Simulation summary

Boltzmann equation in r²SCAN+U, with Ba's mass set to 226 predicts that Ba$_2$FeWO$_6$ (I4/mmm) (temperature: 300, mass of: Ba, mass: 226.0) (remark: without scattering by spins) has a lattice thermal conductivity along b at 300 K by the Boltzmann equation in r2SCAN+U, with one element's mass changed of 3.99 W/(m K) and a lattice thermal conductivity along c at 300 K by the Boltzmann equation in r2SCAN+U, with one element's mass changed of 4.63 W/(m K).
Boltzmann equation in r²SCAN+U, with I's mass set to 300 predicts that Ni$_3$B$_7$O$_{13}$I (R3c) (temperature: 300, mass of: I, mass: 300.0) (remark: without scattering by spins) has a lattice thermal conductivity along b at 300 K by the Boltzmann equation in r2SCAN+U, with one element's mass changed of 4.24 W/(m K) and a lattice thermal conductivity along c at 300 K by the Boltzmann equation in r2SCAN+U, with one element's mass changed of 5.80 W/(m K).
Boltzmann equation in r²SCAN+U, with V's mass set to 24.3 gives Mg$_3$VO$_4$ (Pm$\bar{3}$m) (temperature: 300, mass of: V, mass: 24.3) (remark: without scattering by spins) a lattice thermal conductivity along b at 300 K by the Boltzmann equation in r2SCAN+U, with one element's mass changed of 45.66 W/(m K) and a lattice thermal conductivity along c at 300 K by the Boltzmann equation in r2SCAN+U, with one element's mass changed of 45.66 W/(m K).